{"formula": "hexagonal Sc2Pt3Sn3", "sg": "P63/mcm, no. 193", "xc": "r2SCAN", "theoretical density [g cm⁻³]": 10.48, "signed distance to the hull of all other phases (positive above) [meV/atom]": 98, "cohesive energy per atom [eV atom⁻¹]": 5.24, "DOS at the Fermi level [per eV per atom]": 0.36}
{"formula": "Ba5Al12", "sg": "Immm", "xc": "r2SCAN", "E_f [eV atom⁻¹]": -0.24}
{"formula": "cubic U4Co7Si6", "sg": "Im-3m, no. 229", "case": "no spin", "xc": "r2SCAN", "theoretical density [g cm⁻³]": 10.34, "cohesive energy per atom [eV atom⁻¹]": 5.12, "DOS at the Fermi level [per eV per atom]": 1.581}
{"formula": "hexagonal Ho3Mg3CuGa2", "sg": "P-62m, no. 189", "xc": "r2SCAN", "remark": "4f levels left out", "calculated band gap [eV]": 0.00}
{"formula": "VSbO4", "sg": "I41md", "xc": "spin-polarised G0W0 from HSE06 (with PBE+U's spin-orbit coupling added)", "exchange splitting of the conduction band minimum from G0W0 on top of HSE06 including spin-orbit coupling [eV]": 0.27, "G0W0(HSE06) quasiparticle gap including SOC [eV]": 2.08, "separation between the CBM and the lowest empty d state in spin-orbit-corrected one-shot GW starting from HSE06 [eV]": 1.19}
{"formula": "rhombohedral RbBr3", "sg": "R-3m, no. 166", "xc": "HSE06", "calculated direct band gap [eV]": 3.59}
{"formula": "monoclinic Cs4CrP2I2", "sg": "P2/m, no. 10", "xc": "r2SCAN+rVV10", "net magnetic moment μ [μB/atom]": 0.00}
{"formula": "hexagonal SrZnGe", "sg": "P63/mmc, no. 194", "xc": "r2SCAN", "E_f [eV atom⁻¹]": -0.61}